tetragonal Co2 Ge1 Ni2 Si1 in P4mm by MACE-MPA-0 (machine-learned potential) -> V/N 12 Å³/atom